Formula, Symmetry, Case, measured, Theory, Result
orthorhombic BaGd₂S₄, No. 62, -, "density 5.19 g/cm³ (CaFe2O4 type, X-ray density)", r²SCAN, crystal density 5.21 g/cm^3; E_compound − E_competing phases -64 meV atom⁻¹; atomization energy per atom 5.57 eV/atom
triclinic Cu₂ZnGeTeS₃, No. 1, temperature: 300, -, Boltzmann equation in r2SCAN, "mean κ_lat at room temperature obtained by solving the phonon Boltzmann equation with r2SCAN force constants 6.25 W/(m K); minimum principal component of κph(300 K) from the BTE at the r²SCAN level 5.90 W/(m K); κL,max/κL,min at room temperature (r2SCAN, BTE) 1.09; average phonon linewidth-to-frequency ratio at room temperature from the Boltzmann transport equation with r2SCAN 2.77 %; relative coherence contribution to the lattice thermal conductivity at room temperature (BTE, r2SCAN) 1.74 %"